With LC-ωPBE-D3(BJ)/SMD//B3LYP-D4, we obtain for HCl-assisted H2O2 oxidation of the Si–H bond in Si(SiH3)2(OH)-H in water (Si cluster model) (stepwise oxidation mechanism, with 3 additional explicit waters, etchant as a preformed complex at 1 M) (remark: this method missed its lab check) a free energy of the pre-reaction complex with respect to the isolated reactants at 25 °C of 19.5 kJ/mol, a Gibbs energy of activation for TS1 measured from the separated reactants (Si-O formation and H transfer, 25 °C) of 40.5 kJ/mol, a Gibbs free energy of the first intermediate (adduct) relative to the separated reactants at 25 °C of 41.4 kJ/mol, a Gibbs energy ΔG of transition state 2 (transfer of hydrogen) relative to the infinitely separated reactants at 25 °C of 46.1 kJ/mol, a G_rel of intermediate 2 (adduct, 25 °C, reference: reactants at infinite separation) of 40.7 kJ/mol and a Gibbs energy of the third transition state relative to the separated reactants (H-O forms, Si-H breaks, O-O breaks and 3 H transfers, 25 °C) of 118.7 kJ/mol.

With PBE0-D3(BJ)/SMD//B3LYP-D4, we obtain for the aqueous-phase reaction of HF and H3O⁺ with the Si cluster model SiH2F-SiH3 that breaks the Si–Si bond (associative reaction path, 1 M etchant as a preformed complex, 3 added explicit waters) (remark: this method missed its lab check) a free energy of the pre-reaction complex with respect to the isolated reactants at 25 °C of 31.5 kJ/mol, a free energy ΔG of the reaction intermediate referenced to infinitely separated reactants (adduct, 25 °C) of 47.0 kJ/mol, a free energy of the second transition state (Si–Si bond breaking with hydrogen transfer) with respect to the isolated reactants at 25 °C of 119.7 kJ/mol and a relative Gibbs energy of the post-reaction complex (25 °C, separated reactants as zero) of -67.5 kJ/mol.